DFT results

r2SCAN+rVV10 gives CuSe2O5 (C2/c) (remark: without LO-TO splitting) a highest phonon wavenumber at q = 0 (without LO–TO splitting) of 856 cm⁻¹.
r2SCAN+U gives barium manganese carbonate (BaMn(CO₃)₂) (R-3) (remark: has imaginary modes; without LO-TO splitting) a highest phonon wavenumber at q = 0 (without LO–TO splitting) of 1429 cm⁻¹.
r2SCAN+rVV10 predicts that Mo₂TeS₃ (P3m1) (remark: without LO-TO splitting) has a highest phonon wavenumber at q = 0 (without LO–TO splitting) of 456 cm⁻¹.
r2SCAN+U predicts that ZrVF6 (Fm-3m) (remark: without LO-TO splitting) has a highest phonon wavenumber at q = 0 (without LO–TO splitting) of 632 cm⁻¹.
DFT (r2SCAN) gives Ag₂Cr₃TaS₈ (R-3m) (remark: has imaginary modes; without LO-TO splitting) a highest phonon wavenumber at q = 0 (without LO–TO splitting) of 401 cm⁻¹.
r2SCAN+rVV10 predicts that Ba₂Ca₃Sb₄ (P2₁/c) (remark: without LO-TO splitting) has a highest phonon wavenumber at q = 0 (without LO–TO splitting) of 221 cm⁻¹.
DFT (r2SCAN) gives La₃Si₂O₈F (C2/c) (remark: without LO-TO splitting) a highest phonon wavenumber at q = 0 (without LO–TO splitting) of 1009 cm⁻¹.
DFT (r2SCAN) gives Al₄C₂SeS (I-4) (remark: without LO-TO splitting) a highest phonon wavenumber at q = 0 (without LO–TO splitting) of 760 cm⁻¹.
DFT (r2SCAN) predicts that pyrochlore Sm₂Tc₂O₇ (remark: without LO-TO splitting) has a highest phonon wavenumber at q = 0 (without LO–TO splitting) of 724 cm⁻¹.
DFT (r2SCAN) predicts that thorium(IV) phosphide (Th₃P₄) (I-43d) (remark: without LO-TO splitting) has a highest phonon wavenumber at q = 0 (without LO–TO splitting) of 301 cm⁻¹.
DFT (r2SCAN) predicts that ε-dititanium nitride (P4₂/mnm) (remark: without LO-TO splitting) has a highest phonon wavenumber at q = 0 (without LO–TO splitting) of 642 cm⁻¹.
DFT (r2SCAN) gives LaAlV₂O₈ (P-3m1) (remark: has imaginary modes; without LO-TO splitting) a highest phonon wavenumber at q = 0 (without LO–TO splitting) of 979 cm⁻¹.
DFT (r2SCAN) predicts that SrBiO₂(NO₃) (Cm) (remark: without LO-TO splitting) has a highest phonon wavenumber at q = 0 (without LO–TO splitting) of 1430 cm⁻¹.
DFT (r2SCAN) predicts that SnNbF6 (C2/m) (remark: has imaginary modes; without LO-TO splitting) has a highest phonon wavenumber at q = 0 (without LO–TO splitting) of 596 cm⁻¹.
DFT (r2SCAN) predicts that CaScAlSiO₆ (P2₁/c) (remark: without LO-TO splitting) has a highest phonon wavenumber at q = 0 (without LO–TO splitting) of 1044 cm⁻¹.
r2SCAN+rVV10 predicts that InGa₂As₃ (Cc) (remark: without LO-TO splitting) has a highest phonon wavenumber at q = 0 (without LO–TO splitting) of 265 cm⁻¹.